Calculated properties

At the DFT-PBEsol level, the (101) surface of tetragonal barium lutetium oxide (Ba3Lu2O6) (I4/mmm, #139) (12.6 Å thick film) shows an EA of 1.37 eV.

At the r2SCAN+D3(BJ)-ATM level, the (100) surface of orthorhombic zirconium tantalum nitride (ZrTaN3) (Pnma, #62) (8.6 Å thick film) shows an EA of 4.65 eV.

According to DFT-HSE06, the monoclinic Zn4CdS2Te3 (010) surface (Cm, #8) (4.2 Å thick film) has an EA of 2.87 eV.

According to optB88-vdW, a nanosheet of rhombohedral LaHCl2 (R3m, #160) (1 monolayer) has an EA of 3.60 eV.

At the HSEsol level, a nanosheet of orthorhombic ScOBr (Pmmn, #59) (3L) shows an EA of 3.36 eV.

At the sX-LDA level, the (11-20) surface of Mg2Cd2S3Te (P3m1) (8.4 Å film) shows an EA of 3.86 eV.

According to DFT (LDA), the orthorhombic SnIn2TeO8 (010) surface (Cmmm, #65) (10.5 Å thick film) has an EA of 6.61 eV.

At the BLYP level, a nanosheet of H2Cd2O3 shows an EA of 2.52 eV.

At the r2SCAN+D4 level, the tetragonal Zn2CdSSe2 (100) surface (I-4m2, #119) (4.0 Å thick film) shows an EA of 3.29 eV.

At the HISS level, the orthorhombic Ca2CdAsBi (110) surface (Cmc21, #36) (8.6 Å thick film) shows an EA of 2.49 eV.

At the DFT-HSE06 level, the monoclinic Ga5PAs3Sb (010) surface (Cm, #8) (6.0 Å thick film) shows an EA of 4.61 eV.

According to DFT-HSE06, a nanosheet of TeAsCl (remark: doubtful) has an EA of 5.03 eV.

At the HSE12s level, the (001) surface of orthorhombic rubidium manganese oxide (RbMnO4) (Pnma, #62) (3.8 Å thick film) shows an EA of 4.90 eV.

At the vdW-DF2 level, a (001)-oriented slab of rubidium silver sulfide (RbAgS3) (slab thickness of about 10 Å, indexed in the ordered cell, S atoms nearest the surface replaced with Te) shows an EA of 3.72 eV.

At the DFT-HSE06 level, the point defect Bi_{La} in a sheet of LaFI2 (1 out of 9) shows an EA of 3.38 eV.

At the rMS-RPBEl level, the neutral point defect Mo_{W} in a sheet of MoWSeTe3 (supercell of 36 atoms) (remark: doubtful) shows an EA of 3.86 eV.

At the DFT-HSE06 level, the neutral point defect V_{Se} (site 1 of 2) in a sheet of ReSeTe (supercell of 36 atoms) shows an EA of 4.09 eV.

At the HSEsol level, the distorted perovskite HfCaS3 (100) surface (7.0 Å thick film) shows an EA of 3.67 eV.

According to N12, the (001) surface of tetragonal sodium uranium oxide (Na4UO5) (I4/m, #87) (9.2 Å thick film) has an EA of 2.14 eV.

At the DFT-r2SCAN level, the (10-10) surface of trigonal potassium silver vanadium chloride (K2AgVCl6) (P-3m1, #164) (17.8 Å thick film) shows an EA of 4.49 eV.

At the DFT-PBEsol level, the monoclinic AlIn4As3Sb2 (010) surface (Cm, #8) (8.7 Å thick film) shows an EA of 3.94 eV.

At the HSE06+D3(BJ) level, a nanosheet of monoclinic copper ruthenium bromide (CuRuBr6) (C2/m, #12) (1 monolayer) (remark: doubtful: this k-mesh is coarse for a metal) shows an EA of 5.78 eV.

According to DFT-PBEsol, the (11-20) surface of rhombohedral cesium scandium sulfide (CsScS2) (R3m, #160) (9.6 Å thick film) has an EA of 2.19 eV.

At the rVV10 level, a nanosheet of monoclinic PtSnS3Se (Cm, #8) (2L) (remark: doubtful) shows an EA of 5.19 eV.

At the HSE06+D3 level, a sheet of Hf3TiS2Se6 (C2) (1 layer) shows an EA of 5.11 eV.

According to HSEsol, the tetragonal Ba2GeO4 (001) surface (I4/mmm, #139) (19.4 Å thick film) has an EA of 0.58 eV.

According to DFT-r2SCAN, the (110) surface of orthorhombic hafnium oxide (HfO2) (Pca21, #29) (10.9 Å thick film) has an EA of 1.51 eV. Experiment gives HfO2 (phase not stated) an electron affinity of 2.7 eV.

At the DFT-PBEsol level, the (010) surface of TbH2O2Cl (P21/m) (3.6 Å film) (remark: not the ground state; doubtful: the cells may differ in a second way, such as a distortion that only some of them made, so their differences needn't come from the stated change) shows an EA of 4.08 eV.

At the DFT (LDA) level, the (001) surface of CsAuSe3 (C2/c) (10.6 Å film) shows an EA of 3.42 eV.

At the DFT-PBEsol level, a nanosheet of manganese sulfide (MnS2) shows an EA of 5.71 eV.

According to DFT-HSE06, the orthorhombic ErSeO3Cl (010) surface (Pnma, #62) (10.4 Å thick film) has an EA of 2.86 eV.

According to DFT-r2SCAN, the (001) surface of MgZnSi2O6 (C2/c) (7.4 Å film) has an EA of 3.33 eV.